DFT results

At the r²SCAN level, Ti5NbC3N3 (Cm) shows a D(E) averaged from about 0.4 eV below to about 0.4 eV above E_F of 0.318 states/eV per atom.